Simulation summary

According to transition-state theory with Eckart tunneling on PW6B95-D3(BJ)//ωB97X-D3(BJ), the gas-phase abstraction Ru(cod)(CO)3 + O → Ru(cyclo[CH2CH2CHCHCH2CHCHCH])(CO)3 + OH (cod: 1,5-cyclooctadiene) (remark: not checked against measurements; in ωB97M-V at 300 °C it's limited by collisions, so only an upper bound; overstated, as the saddle lies below the reactants; the pair may be trapped as a complex) has a log10 of the rate constant in cm³ molecule⁻¹ s⁻¹ (100 °C, high-pressure limit) of -9.2, a log10 of the rate constant in cm³ molecule⁻¹ s⁻¹ (200 °C, high-pressure limit) of -9.2, a log10 of the rate constant in cm³ molecule⁻¹ s⁻¹ (300 °C, high-pressure limit) of -9.2 and a log10 of the rate constant in cm³ molecule⁻¹ s⁻¹ (400 °C, high-pressure limit) of -9.1.

At the r2SCAN+rVV10 level, the band of the antisymmetric N-H stretch of NH2 bonded to Si (one mode per cell) at the reacting site after the step Ru(dmbd)(CO)3 → Ru(dmbd)(CO)2* + CO (dmbd = 2,3-dimethylbutadiene) on (0001)-oriented β-Si3N4 with 6.0 NH2 and 6.0 NH surface species per nm² (1.5 nm² cell) (remark: not checked against measurements; the product may have lower forms) shows an infrared intensity (per cell, field normal to the surface) of 0.6 km/mol.

According to DFT (r2SCAN), an O atom (bonded to 2 Ga and 1 Zn at 1.82 to 1.98 Å) (the higher in coupling of 2 such) in amorphous Ga-Zn oxide (Ga:Zn = 2:1) (defect-free, quenched sample 8) (remark: such values missed their lab check; a learned potential made the glass) has a quadrupole coupling C_Q of ¹⁷O of 5.99 MHz and a field-gradient asymmetry η of 0.64.

At the DD-RSH-CAM level, Pt on Ta's site in B-Ta2O5 in C2/c shows a distance from the Pt atom to its nearest neighbour, O (charge -4) of 1.95 Å, a displacement of the Pt atom from the lattice site (charge -4) of 1.01 Å, a distance from the Pt atom to its nearest neighbour, O (charge -5) of 1.94 Å and a displacement of the Pt atom from the lattice site (charge -5) of 1.20 Å.

According to r2SCAN+rVV10, the band of the O-H stretch of OH bonded to Si (one mode per cell) at the reacting site before the step O-SiMe3* + Al2Me6 → O-Al2Me5* + SiMe4 (earlier: SiMe3(NMe2) binds at O-H and loses NMe2 as HNMe2) on α-cristobalite SiO2(101) with 4.9 single silanols per nm² (1.6 nm² cell) (remark: not checked against measurements) has an infrared intensity (per cell, field normal to the surface) of 4.2 km/mol.

At the DFT (r2SCAN) level, an O vacancy with added H near the interface of amorphous Al2O3 on amorphous InGaZnO4 (1.2 Å into the amorphous Al2O3 from interface 1) (remark: one site in one model; the defect moves or rebonds away from this site; a lower structure may be missing; the passivant doesn't stay bonded at the defect; includes a wider rearrangement of the stack; its depth differs with its charge; not checked against measurements) shows a binding energy (positive if bound) relative to interstitial H 5.2 Å into the amorphous Al2O3 (Fermi level at the VBM of amorphous InGaZnO4) of 0.11 eV, a binding energy (positive if bound) relative to interstitial H 5.2 Å into the amorphous Al2O3 (Fermi level at mid-gap of amorphous InGaZnO4) of 0.11 eV and a binding energy (positive if bound) relative to interstitial H 5.2 Å into the amorphous Al2O3 (Fermi level at the CBM of amorphous InGaZnO4) of 0.11 eV.

According to RPBE//r2SCAN+rVV10, the reaction Mn* + 2 Cl* + 2 HCOOH(g) → Mn vacancy + Mn(HCOO)2(g) + 2 HCl(g) at a top Mn atom (originally bonded to 5 Cl) on (10-14) MnCl2 surface (1.58 nm² cell) (remark: r2SCAN+rVV10 missed its lab check on which materials etch) has an overall reaction energy per atom removed of 1.70 eV.

At the harmonic transition-state theory on RPBE//rev-vdW-DF2 level, the reaction Ti(CH3)2Cp2* → Ti(cyclo[CCHCHCHCH])(CH3)2(Cp)* + H* on Si-terminated C54-TiSi2(111) precovered with 7.7 CH3 per nm² (1.82 nm² cell) (remark: the surface itself rearranges; may be too fast, as any rise to the separated fragments isn't counted) shows a log10 of the reaction probability per collision from the gas (300 °C, if the layer doesn't block it) of -41.1.

At the DFT (r2SCAN) level, Nb at the (10-13)[1-210] symmetric tilt grain boundary in hcp Ru (one solute atom per 0.67 nm²) (remark: only its sign was checked against measurements; the host has moments that may be an artifact) shows a Rice-Wang change in the work of separation per solute atom (negative if embrittling) (solute at its most stable site on either fracture surface) of 0.07 eV and a change in the work of separation per area (solute at its most stable site on either fracture surface) of 0.02 J/m².

According to r2SCAN ΔSCF, a Ta-for-Hf substitution paired with a native O interstitial (Ta_Hf–O_i) in ordered Hf0.5Zr0.5O2 in Pc (polar orthorhombic phase, Hf and Zr in alternate (001) planes, charge -1, atom: Hf with 8 O at 2.05 to 2.36 Å, 4.2 Å from the defect) (remark: such values missed their lab check, which had only other elements; the frozen core may make Hf's shifts 10 to 20% too large) has a core-level Hf 4f binding-energy shift (relative to the perfect crystal) of -0.08 eV, an initial-state part of the Hf 4f shift (relative to the perfect crystal) of -0.02 eV and a final-state (screening) part of the Hf 4f shift (relative to the perfect crystal) of -0.06 eV.

At the hybrid DFT (HSE06) level, F on O's site next to Sr on Hf's site in monoclinic HfO2 in P21/c (charge 0, spin 1/2, on the O site with 3 Hf at a mean 2.08 Å, about C1 symmetry, nucleus: Hf with 7 O at 2.04 to 2.23 Å, 3.08 Å from the atom with the most spin) (remark: this charge is never the stable one; the isotropic part lacks core polarization) shows an isotropic ¹⁷⁷Hf hyperfine coupling a of -6.84 MHz and an axial ¹⁷⁷Hf hyperfine coupling b (A∥ = a + 2b) of -0.31 MHz.

At the optB88-vdW//rev-vdW-DF2 level, the reaction Ni(tmeda)Cl2(g) + 5 SiH2Cl2(g) → NiSi(s) + tmeda(g) + 4 SiHCl3(g) + 3 H2(g) (tmeda: tetramethylethylenediamine) (remark: this method missed its lab check, putting depositions too far uphill) shows an electronic reaction energy of -1.96 eV, a reaction free energy with each gas at 1 bar (200 °C) of -3.19 eV, a reaction free energy with each gas at 1 bar (300 °C) of -3.40 eV and a reaction free energy with each gas at 1 bar (400 °C) of -3.62 eV.

According to r2SCAN+rVV10, the band of the antisymmetric Sn-H stretch of SnH3 bonded to Si (one mode per cell) at the reacting site after the step SnH4(g) → SnH3* + H* (at two bonded surface atoms (bare Si and bare Si)) on otherwise H-terminated Si(110) (1.3 nm² cell) (remark: not checked against measurements; the product may have lower forms) has an infrared intensity (per cell, field normal to the surface) of 0.5 km/mol.

According to PBEsol ΔSCF on r2SCAN+rVV10 geometries, a surface O atom (bonded to 3 Mo, and to Mo of the adsorbate; 0.1 Å above the adsorbate-free surface's top heavy atom) beside intact adsorbed MoOCl4 on p(2×1)-O/Mo(110) (0.5 ML, threefold hollow) (coverage 0.89 per nm²) (remark: its lab check passed, but had no case like this; partly dissociated, with a bond stretched by over 18%; at best metastable, as a reacted form is lower) has a core-level O 1s binding energy (from the Fermi level, calibrated to one measured line) of 530.75 eV.

According to r2SCAN+rVV10, the etch reaction LiF(s) + 2 NMe3(g) → LiF(NMe3)2(g) of LiF (bulk) in Fm-3m has an overall reaction energy per atom removed of 1.34 eV.

At the r2SCAN on HSE06 geometries level, a Nb-for-Zr substitution (Nb_Zr) in monoclinic zirconium oxide (charge -1, spin 1, about C1 symmetry, nucleus: Nb with 7 O at 2.11 to 2.28 Å, part of the defect and with the most spin) shows a net spin on the atom (in its Voronoi cell) of 1.392 electrons.

At the DFT (r2SCAN) level, ZnTe (F-43m) with Br on 1.56% of the Te sites (2.8×10²⁰ cm⁻³) (periodic array of neutral dopants, at the undoped r2SCAN+rVV10 lattice, no spin-orbit coupling) (remark: the same calculation in HSE06 missed its lab check; the sampled k-points may miss some valleys) shows an optical effective mass of the electrons of 0.234 m_e and a unscreened plasma energy of 1.28 eV.

According to B2GP-PLYP-D3(BJ)//ωB97X-D3(BJ), the gas-phase ion-pair process e⁻ + Mn(CF3)(CO)4 → Mn(CO)4⁺ + CF3⁻ + e⁻ (remark: not checked against measurements; a ground state's spin is unsure) has a thermochemical threshold energy at 0 K of 9.00 eV.

At the ωB97X-D3(BJ) level, the homogeneous gas-phase protolytic reaction between RhH2Cl and H2 producing RhH3 and HCl shows a reaction entropy at 298 K and 1 bar of 9.8 J/(mol K) and a zero-point contribution to the reaction enthalpy of 4.5 kJ/mol.

At the PBEsol on r2SCAN+rVV10 geometries level, a shorted capacitor of polar (Pca21) HfO2 (001) between Mo(110) electrodes (8 cation planes thick, bcc Mo strained to fit the film, abrupt single-domain model, polarization counted from cubic fluorite, with 1/2 O removed for each outermost cation at its top interface, polarized toward the top interface) (remark: not checked against measurements; includes any change in the interface's reconstruction) shows an energy change from the stoichiometric interface (relative to O2 at 0 K, uncorrected) of 4.64 eV per O removed.

According to DD-r2SCAN, an interstitial Cu atom (Cu_i) in zinc-blende Si0.5Ge0.5 (an ordered alloy, net spin 0 μB at charge +1 and 1 μB at charge 0) (remark: such values missed their lab check) has a relaxation energy (charge +1, from the geometry of charge 0) of 0.02 eV, a Huang Rhys factor (charge +1, from the geometry of charge 0) of 0.62, an effective phonon energy (charge +1, along the +1/0 configuration coordinate) of 29 meV, a relaxation energy (charge 0, from the geometry of charge +1) of 0.02 eV, a Huang Rhys factor (charge 0, from the geometry of charge +1) of 0.61 and an effective phonon energy (charge 0, along the +1/0 configuration coordinate) of 28 meV.

At the DFT (r2SCAN) level, the Ti-N pair (Ti on Co's site and interstitial N) in Co in Fm-3m (108-site supercell, 3.92 Å apart, sharing 1 host neighbour, N beside 6 Co) (remark: not checked against measurements; r2SCAN overstates cobalt's moment) shows a binding energy (positive if they attract) of 0.020 eV.

According to RPBE on r2SCAN geometries, vacancy-mediated migration of Rh in cubic Au (gold) in Fm-3m (on Au's site, paired with a vacancy of Au) (remark: the same calculation in r2SCAN missed its lab check on differences between solutes) has an activation energy of diffusion with equilibrium vacancies of 1.57 eV and an activation energy of diffusion at a fixed vacancy concentration of 1.29 eV.

According to harmonic transition-state theory on RPBE//rev-vdW-DF2, Al(CH3CH(CH2)CH3)2F* decomposition to Al(CH3CH(CH2)CH3)F* and CH3CH(CH2)CH3* on the Al-terminated (100) surface of NiAl (remark: the barrier may be far too high, as the top wasn't joined to the reactant; no saddle, as the path falls straight to the products) has a log10 of the forward rate constant in s⁻¹ (200 °C) of 10.3, a log10 of the forward rate constant in s⁻¹ (300 °C) of 10.6, a log10 of the forward rate constant in s⁻¹ (400 °C) of 10.9, a log10 of the backward rate constant in s⁻¹ (300 °C, per site at unit coverages) of 4.3 and a log10 of the reaction probability per collision from the gas (300 °C) of -0.2.

According to LAK with a full core hole on r2SCAN geometries, an O atom (neighbours Ga at 1.95 Å (which has 6 O), Ga at 2.00 Å (5 O), Ga at 2.02 Å (5 O), In at 2.33 Å (6 O)) in amorphous InGaO_x (In/Ga = 1/1) (defect-free, quenched sample 5, 1 eV broadening, energy scale calibrated to ZnO's measured peak) (remark: not checked against measurements; a learned potential made the glass) has a peak cross-section of the O K-edge absorption (1st of 3 peaks) of 1.18 Mb, a peak cross-section of the O K-edge absorption (2nd of 3 peaks) of 0.72 Mb and a peak cross-section of the O K-edge absorption (3rd of 3 peaks) of 0.91 Mb.

At the LAK ΔSCF on r2SCAN geometries level, an O atom (of a hydroxyl; neighbours Ga at 1.90 Å (which has 5 O), In at 2.08 Å (5 O); H at 0.987 Å; 0.99 Å from the defect) at interstitial H (charge +1; as a hydroxyl; nearest metals Ga at 2.5 Å, In at 2.7 Å, In at 2.8 Å, Ga at 3.1 Å and In at 3.1 Å) in amorphous InGaO_x (In/Ga = 2/1) (remark: a learned potential made the glass; includes a lasting rearrangement of the glass; without the cell's charged background, about 0.2 eV higher per unit of positive charge) shows a core-level O 1s binding-energy shift (relative to its element's mean in the defect-free film) of 1.95 eV.

At the hybrid DFT (HSE06) level, Pca2₁ Hf0.5Zr0.5O2 with 6.25% Tb on cation sites, compensated by vacancies on 1.56% of O sites (stress-free, one quasi-random Hf15Zr15Tb2O63 cell, single domain, axis 1 the long one and 3 along the polarization as counted from fluorite) (remark: not checked against measurements) shows an elastic constant C11 of 346 GPa, an elastic constant C22 of 392 GPa, an elastic constant C33 of 390 GPa, an elastic constant C23 of 128 GPa, an elastic constant C13 of 104 GPa and an elastic constant C12 of 136 GPa.

At the DFT (r2SCAN) level, vacancy-mediated migration of K in cubic RuSi (ruthenium monosilicide) in Pm-3m (on Si's site, paired with a vacancy of Si) (remark: not checked against measurements; activation energies built on it missed their lab check) shows a migration barrier (in all three dimensions) of 1.61 eV and a top of the highest hop in which the guest moves (above the lowest guest-vacancy pair) of 1.25 eV.

At the binary-encounter-Bethe (BEB) theory on Hartree-Fock orbitals with an ωB97M-V threshold level, gaseous BMe2 (name: dimethylboron) (remark: this method missed its lab check) shows a peak total electron-impact ionization cross section of 8.20 Å².

At the r2SCAN + transition-state theory with a kT/h prefactor level, a C dangling bond (backed by three Si) near the interface of SiO2 on 4H-SiC(1-100) (1.2 Å into the 4H-SiC from interface 2, total charge 0, reaction: C• + H2 → C-H + H) (remark: one path at one site in one model; the same calculation in HSE06 missed its lab check) shows a log10 of the zero-point-corrected forward rate per second (at 125 °C) of 3.6, a log10 of the zero-point-corrected forward rate per second (at 400 °C) of 7.7, a log10 of the zero-point-corrected reverse rate per second (at 125 °C) of 7.2 and a log10 of the zero-point-corrected reverse rate per second (at 400 °C) of 9.8.

At the hybrid DFT (HSE06) level, a Si dangling bond (backed by three O) with added H near the interface of SiO2 on Si0.5Ge0.5(001) strained to Si (3.2 Å into the amorphous SiO2 from interface 2) (remark: one site in one model; a lower structure may be missing; this method missed its lab check) shows a binding energy (positive if bound) relative to interstitial H 5.4 Å into the amorphous SiO2 (Fermi level at the VBM of Si0.5Ge0.5) of 3.24 eV, a binding energy (positive if bound) relative to interstitial H 5.4 Å into the amorphous SiO2 (Fermi level at mid-gap of Si0.5Ge0.5) of 3.61 eV and a binding energy (positive if bound) relative to interstitial H 5.4 Å into the amorphous SiO2 (Fermi level at the CBM of Si0.5Ge0.5) of 3.49 eV.

At the rev-vdW-DF2 level, the band of the W-Cl stretch of Cl bonded to Rh and W (mixed with the Rh-Cl stretch of Cl bonded to Rh and W; one mode per cell) at the reacting site after the step WCl5 → WCl4* + Cl* on bare Rh(111) (1.0 nm² cell) (remark: such values missed their lab check in r2SCAN+rVV10; the product may have lower forms) shows a harmonic wavenumber of 297 cm-1.